crystal; symmetry; system; method; remark; result
TaW2Mo3 intermetallic; Cmm2, #35; (010)-oriented surface, 6.7-Å-thick slab; vdW-DF-cx; -; density of electronic states g(E) within roughly 0.2 eV on either side of the Fermi level 0.860 states/eV per atom
InI; Cmcm; (001) surface, 9.3 Å film; LDA; -; ionisation energy 5.5 eV
tin mercury selenide SnHgSe2; Cm, #8; two-dimensional (2D) nanosheet, 4-layer-thick film; PBE+D3(BJ); -; CBM effective mass 0.22 m0
cuprostibite (Cu2Sb); -; neutral Sb vacancy, supercell of 24 atoms; AM05; -; density of electronic states g(E) within roughly 0.4 eV on either side of the Fermi level 0.319 states/eV per atom
AgAl intermetallic; R-3m, #166; (10-11)-oriented surface, 10.2-Å-thick slab; LDA; doubtful; density of electronic states g(E) within roughly 0.2 eV on either side of the Fermi level 0.293 states/eV per atom
Nb2SC MAX phase(11-20); -; 6.5-Å-thick slab; PBEsol; -; WF 4.1 eV
Nb2CN(10-10); P-3m1, #164; 5.2-Å-thick slab; PBE; -; density of electronic states g(E) within roughly 0.2 eV on either side of the Fermi level 0.432 states/eV per atom
ordered Mo0.5W0.5O3; P4mm, #99; -; PBE; -; ΔHf -2.0 eV per atom